{"compound": "V6WGe", "space_group": "Pm-3", "system": "neutral Ge vacancy, 32-atom cell", "method": "DFT-r2SCAN", "density of states within about 0.4 eV of the Fermi level [states/eV per atom]": 1.038}
{"compound": "orthorhombic Ag4 Ca1 P2", "space_group": "Cmmm", "system": "silicon on the phosphorus site, 12.5% Si doping", "method": "DFT-PBEsol", "density of states within about 0.4 eV of the Fermi level [states/eV per atom]": 0.242}
{"compound": "orthorhombic Ca2 Ga4 Ir1 Pd3", "space_group": "C222", "system": "cadmium on the gallium site (site 1 of 3), 1 out of 12", "method": "DFT-PBEsol", "density of states within about 0.4 eV of the Fermi level [states/eV per atom]": 0.424}
{"compound": "orthorhombic P1 Te1 Y2", "space_group": "Cmcm", "method": "DFT-r2SCAN", "density of states within about 0.4 eV of the Fermi level [states/eV per atom]": 0.381}
{"compound": "rhombohedral C1 Hf2 Sn1", "space_group": "R3m", "system": "neutral vacant hafnium site (site 2 of 2), 28-atom simulation cell", "method": "DFT-PBEsol", "density of states within about 0.4 eV of the Fermi level [states/eV per atom]": 0.335}
{"compound": "monoclinic Co3 Cs2 S4", "space_group": "C2/m", "system": "potassium on the cesium site, 1 out of 8", "method": "DFT-PBEsol", "remark": "doubtful: it relaxed to a cell whose proportions differ from the given one's by over 8%", "density of states within about 0.4 eV of the Fermi level [states/eV per atom]": 0.795, "spin polarisation near the Fermi level [%]": 3.37, "net spin moment of the cell [μB]": 8.476, "largest spin moment on one atom [μB]": 0.768}
{"compound": "Ag8CuSn2", "space_group": "C2/m", "method": "DFT-HSE06", "density of states within about 0.4 eV of the Fermi level [states/eV per atom]": 0.243}
{"compound": "BaSi2", "space_group": "P6/mmm", "system": "Cs substituting for Ba, 6.25% Cs", "method": "DFT-HSE06", "density of states within about 0.4 eV of the Fermi level [states/eV per atom]": 0.405}
{"compound": "orthorhombic Hf1 Sn3 Ti3 Zr2", "space_group": "Amm2", "method": "r2SCAN+SOC", "density of states within about 0.4 eV of the Fermi level [states/eV per atom]": 0.669, "energy of mixing from ZrTiSn and HfTiSn in the P-62m structure [meV/atom]": 0.350}
{"compound": "cubic Cr1 Cu7", "space_group": "Fm-3m", "system": "neutral chromium-on-copper antisite defect (next to 12 Cu), 32-atom simulation cell", "method": "optPBE-vdW", "density of states within about 0.4 eV of the Fermi level [states/eV per atom]": 0.433, "spin polarisation near the Fermi level [%]": -1.92, "net spin moment of the cell [μB]": 20.55, "largest spin moment on one atom [μB]": 3.401}
{"compound": "monoclinic C1 Cr1 N4 Ti4", "space_group": "C2/m", "method": "DFT-r2SCAN", "remark": "not the ground state; doubtful: the average over energy may be far from the value at the Fermi level itself, and can even change the other way", "density of states within about 0.4 eV of the Fermi level [states/eV per atom]": 0.362}
{"compound": "monoclinic Ag1 Cu4 F8", "space_group": "C2/m", "method": "DFT-HSE06", "density of states within about 0.4 eV of the Fermi level [states/eV per atom]": 0.268, "spin polarisation near the Fermi level [%]": -100, "largest spin moment on one atom [μB]": 0.690}